Calculated properties

| compound | space group | system | theory | lattice parameter a [Å] | cell length c [Å] | mean dopant-site bond length (CN = 14) [Å] | relative variation of the volume per atom [%] |
|---|---|---|---|---|---|---|---|
| RhCo₃Ni₄Al₈ | P4/mmm, no. 123 | Cd-for-Al substitution (site 1 of 4), 12.5% Cd | DFT-LDA | 2.838 | 23.32 | 2.786 | 2.926 |